According to r²SCAN, LiDyO₂ (Pnma) has a bulk modulus of 130 GPa.

According to r²SCAN, Na₂Pt(BO₃)₂ (R3̄) has a formation energy of -1.9 eV/atom.

At the r²SCAN level, LiAgGeF₆ (P3̄1c) shows an electron density of states mass of 0.59 m_e, an effective density of conduction states at 300 K of 1.1e+19 per cm³, a distance to the next conduction band of 1.31 eV, a hole mass of 5.5 m_e, a hole density of states mass of 19 m_e and an effective density of valence states at 300 K of 2.1e+21 per cm³.

According to r2SCAN+rVV10, Cs3ThNp2Se6 (C2/m) has an electrons per atom (filled shells, Np 5f) of 4.1, a band centre from the Fermi level (filled shells, Np 5f) of -1.82 eV, an electrons per atom (filled shells, Se 4p) of 4.7 and a band centre from the Fermi level (filled shells, Se 4p) of -3.99 eV.

According to r²SCAN, CoPd₂Sn₄ (R3̄m) has an elastic constant (C11) of 120 GPa, an elastic constant (C12) of 64.1 GPa, an elastic constant (C13) of 88.5 GPa, an elastic constant (C33) of 149 GPa, an elastic constant (C44) of 52.2 GPa and an elastic constant (C14) of 9.2 GPa.

According to r²SCAN, LaPtAs (P63/mmc) has a mean Bader basin volume (La) of 20.9 Å³, a mean Bader basin volume (Pt) of 24.6 Å³ and a mean Bader basin volume (As) of 22.2 Å³.

According to r2SCAN+rVV10, K2MnS2 (Ibam) has a field gradient Vzz (K) of -1.32 ×10²¹ V/m², a field gradient's asymmetry (K) of 0.12, a quadrupole coupling size (K) of 1.92 MHz, a highest NQR line (K) of 0.964 MHz, a field gradient Vzz (Mn) of -1.80 ×10²¹ V/m² and a field gradient's asymmetry (Mn) of 0.33.

At the r²SCAN level, HgBeS₂ (P4̄m2) shows a calculated band gap of 1.5 eV.

At the r2SCAN + SOC level, InOF (P41212) shows a valence spin splitting of 0.00 meV and a conduction spin splitting of 0.00 meV.

At the r²SCAN level, La₃ScO₆ (R3̄) shows an electron mass (in the ab plane) of 0.92 m_e and an electron mass (along c) of 0.81 m_e.

At the r²SCAN level, Ba₂SrZn (P4mm) shows a field gradient Vzz (Sr) of 1.70 ×10²¹ V/m², a field gradient's asymmetry (Sr) of 0.00, a quadrupole coupling size (Sr) of 12.5 MHz, a highest NQR line (Sr) of 2.08 MHz, a field gradient Vzz (Zn) of 1.24 ×10²¹ V/m² and a field gradient's asymmetry (Zn) of 0.00.

According to r²SCAN, Ta6Mo5Si (Immm) has a formation energy of -0.2 eV/atom.